Simulation summary

Task: estimate the DFT-r2SCAN result for L12 ScRh₃.
Answer: first moment of the normalized scandium partial phonon density of states 205 cm^-1 and first moment of the normalized rhodium partial phonon density of states 149 cm^-1

Task: estimate the r²SCAN+U result for Ba₂MnIrO₆ (Fm3̄m).
Answer: first moment of the normalized barium partial phonon density of states 104 cm^-1, first moment of the normalized manganese partial phonon density of states 171 cm^-1, first moment of the normalized iridium partial phonon density of states 185 cm^-1 and first moment of the normalized oxygen partial phonon density of states 347 cm^-1

Task: estimate the DFT-r2SCAN result for Sr2Sb2O5 (Pnma).
Answer: first moment of the normalized strontium partial phonon density of states 136 cm^-1, first moment of the normalized antimony partial phonon density of states 169 cm^-1 and first moment of the normalized oxygen partial phonon density of states 380 cm^-1

Task: estimate the DFT-r2SCAN result for KAuO₂ (Pmmm).
Answer: first moment of the normalized potassium partial phonon density of states 138 cm^-1, first moment of the normalized gold partial phonon density of states 148 cm^-1 and first moment of the normalized oxygen partial phonon density of states 431 cm^-1